compound	space group	theory	volume [Å³/atom]
SnAl2Sc	I4/mmm	r²SCAN	19.3